| Crystal | Method | Energy difference ΔE with respect to the starting configuration [eV] |
|---|---|---|
| SiC: 4H-SiC with 3 C and 1 H added, and 1 Si removed, in charge state +1, structure a1c6fc | PBEsol | -10.03 |
| WS2: monolayer WS2 with 3 W removed, structure 15ce6c | PBEsol | -0.38 |
| Si: the Si(001) surface with 3 Si added, structure 405b2b | PBEsol | -0.88 |
| GaAs: GaAs with 3 As added, in charge state −1, structure d60227 | PBEsol | 0.22 |
| CdTe: CdTe with 1 As and 3 Se added, and 3 Te removed, in charge state +1, structure 92e316 | PBEsol | -0.08 |
| GaN: GaN with 1 Mg and 1 Zn added, and 2 Ga and 1 N removed, structure d879f7 | r2SCAN | -1.09 |
| TiN: the TiN(001) surface with 3 O added, structure 382420 | PBEsol | -0.81 |
| MoSe2: monolayer MoSe2 with 1 F, 2 Mo, 1 O and 2 H added, structure 4c6a62 | PBEsol | 1.88 |
| HfO2: polar orthorhombic HfO2 with 1 C and 3 Si added, and 3 Hf removed, structure dd4fb5 | r2SCAN | -1.66 |
| Al2O3: α-Al2O3 with 1 N added and 3 O removed, in charge state +1, structure ee518d | PBEsol | -0.45 |
| SiO2: α-quartz with 1 N and 1 O added, structure dcced2 | PBEsol | -4.13 |
| Ge: germanium with 2 O and 1 Si added, structure c1a950 | PBEsol | -1.95 |